Calculated properties

Si diffusion along the coincidence interface of Cu(111) with Si-terminated 3C-SiC(111), commensurate 13:9 interface supercell, rotated 13.9°, SiC strained -1.4%/-1.4% / RPBE (remark: the same calculation in r2SCAN missed its lab check; an idealized interface) / [-101] diffusion activation energy, migration plus any defect formation: 1.77 eV / [1-21] diffusion activation energy, migration plus any defect formation: 1.77 eV
Mn at the Σ11(332)[1-10] STGB in bcc Mo, substitutional solute on the Mo site, 4.3 atoms nm⁻² / r²SCAN (remark: the functionals differ on the solute's moment) / magnetic moment of the Mn solute: 2.68 μB